Simulation summary

When ordered NiSn1.25Ge0.75 (space group P-43m) (+2.4% uniaxial strain along [001]) is calculated with r2SCAN (remark: without LO-TO splitting), the highest-frequency Γ mode without LO–TO splitting is 216 cm-1. We ran MS-B86bl on the Ca-Y-Zn compound Ca2YZn3 (space group P4/mmm) and found that its computed band gap is 0.0 eV. We ran HSE06 on francium aluminum oxide (FrAlO2) (space group Fd-3m) and found that its bulk elastic modulus is 100 GPa. We ran r2SCAN on the Hf-Pt-Al compound Hf6PtAl2 (space group P-62m) (at 6 GPa) and found that its lowest zone-center optical phonon frequency (negative if imaginary) is 88.29 cm-1. When the Ca-Mg-Ag-La compound Ca3Mg4Ag2La3 (space group Imm2) is calculated with PET-OMAD-S (machine-learned potential), the mean atomic volume is 28 Å^3/atom. When ordered Mg0.25Hg0.25Zn0.5Te0.5Se0.5 (space group C2) is calculated with HSE06, the conduction-band effective mass is 0.13 m_0. When titanium niobium cobalt silicide (TiNbCoSi2) (space group I-4m2) (at 2.5 GPa) is calculated with SevenNet-0 (machine-learned potential), the lowest zone-center optical phonon frequency (negative if imaginary) is 25.32 cm-1. When cesium silver rhodium fluoride (CsAg2RhF6) (space group R-3) (+1.6% uniaxial strain along [11-20]) is calculated with r2SCAN, the lowest zone-center optical phonon frequency (negative if imaginary) is 40.78 cm-1, the one-third of the trace of the high-frequency dielectric tensor is 2.905 and the static refractive index n(0) averaged over directions is 1.704. We ran r2SCAN+rVV10 on Pb2CdSn2S5 (space group R-3m) (-1.5% biaxial strain in the (0001) plane) and found that its strain energy per atom is 3.182 meV per atom and its average in-plane normal stress (+ tensile, − compressive) is -1.422 GPa. When gold cadmium indium sulfide (AuCd2InS4) (space group I-42m) is calculated with r2SCAN (remark: without LO-TO splitting), the highest-frequency Γ mode without LO–TO splitting is 309 cm-1. We ran r2SCAN on scandium gallium nitride (Sc2GaN3) (space group I4/mmm) (remark: without LO-TO splitting) and found that its highest-frequency Γ mode without LO–TO splitting is 674 cm-1. When ordered NiGe0.5Si0.5 (space group Pmc21) is calculated with PBEsol, the mean atomic volume is 12 Å^3/atom. We ran PET-OMAD-S (machine-learned potential) on molybdenum boride (MoB4) (space group P63/mmc) and found that its elastic stiffness c44 is 175.1 GPa, its Hill-averaged Poisson ratio is 0.205, its aggregate compressional wave velocity VP is 9.527 km/s, its polycrystalline shear wave velocity is 5.806 km/s and its ΘD (elastic) is 949.5 K. When bismuth gallium oxide (BiGaO3) (space group Cm) (at 9 GPa) is calculated with r2SCAN, the distance from oxygen to the furthest atom in its first coordination sphere is 1.931 Å and the volume change is -8.285 %. When ordered LiAlS1.5Se0.5 (space group C2) is calculated with r2SCAN+D3(BJ)-ATM, the one-third of the trace of the high-frequency dielectric tensor is 4.174 and the static refractive index n(0) averaged over directions is 2.043. We ran PBEsol on BeZn3Te4 (space group R3m) and found that its mean atomic volume is 26 Å^3/atom. We ran HSE06 on the Ba-Ag-Zn-Ga compound BaAgZnGa2 (space group I-4m2) and found that its lowest zone-center optical phonon frequency (negative if imaginary) is 48.94 cm-1. We ran r2SCAN+D3(BJ) on BiSb3Te4Br4 (space group Cm) and found that its crystallographic density Dx is 5.617 g/cm^3, its average nearest-neighbor distance ⟨dNN⟩ is 2.963 Å, its a is 14.51 Å, its unit-cell parameter b is 8.414 Å, its unit-cell parameter c is 8.264 Å and its interaxial angle β in the conventional cell is 124.6 deg. We ran r2SCAN on barium calcium hafnium oxide (BaCa5HfO8) (space group Immm) and found that its maximum zone-centre phonon frequency ω_max of the modelled cell is 605.4 cm-1 and its mixing enthalpy with respect to Fm-3m Ba6HfO8 and Fm-3m Ca6HfO8 is 62.33 meV per atom. We ran r2SCAN on InAl5N4P2 (space group P3m1) (on the lattice of GaAl5N4P2) and found that its computed band gap is 0.0 eV. We ran optB86b-vdW on the Mg-Sc-Zn-Cu compound Mg4Sc4ZnCu (space group Cmmm) (remark: doubtful: it includes the strain energy of another functional's geometry) and found that its mixing enthalpy with respect to I4/mmm Mg2Sc2Cu and I4/mmm Mg2Sc2Zn is 8.362 meV per atom. We ran SCAN+rVV10 on CaPtSiGe2 (space group I4mm) (+2.4% biaxial strain in the (110) plane) and found that its mean atomic volume is 19 Å^3/atom. When Sb6S3Se2Te4 (space group Cm) is calculated with optB88-vdW, the mean atomic volume is 31 Å^3/atom. We ran HSE06 on the Nb-V-Fe compound Nb2V3Fe (space group R-3m) (+3% biaxial strain in the (0001) plane) (remark: doubtful: the k-mesh, or the interpolation on it, may be too coarse) and found that its electronic density of states near the Fermi level (within about 0.2 eV) is 0.468 states/eV per atom. We ran PET-OMAD-S (machine-learned potential) on tantalum palladium antimonide (Ta2PdSb3) (space group P-4m2) and found that its mean atomic volume is 20 Å^3/atom. We ran HISS on SnGeSi4 (space group Cm) and found that its computed smallest valence-to-conduction band gap at the same k-point is 1.416 eV. When the Mo-Al compound Mo2Al3 (space group Fdd2) (on the lattice of Nb2Al3) is calculated with HSE06, the electronic density of states near the Fermi level (within about 0.2 eV) is 0.507 states/eV per atom. We ran HSE06 on ordered Mg0.2Zn0.8Te0.8S0.2 (space group I-4) and found that its mean atomic volume is 28 Å^3/atom. We ran PBEsol on Cd3Hg3S2Se4 (space group P-3m1) (on the lattice of Cd3Sn3S2Se4) and found that its lowest zone-center optical phonon frequency (negative if imaginary) is -85.04 cm-1. When barium strontium arsenide (BaSr2As2) (space group P-3m1) is calculated with GLLB-SC, the conduction-band effective mass is 0.73 m_0. We ran PBEsol on ordered Cs1.5Rb0.5CuAs (space group Pm) and found that its mean atomic volume is 32 Å^3/atom. We ran r2SCAN on GaCuOS (space group R-3m) and found that its electronic density of states near the Fermi level (within about 0.2 eV) is 0.132 states/eV per atom.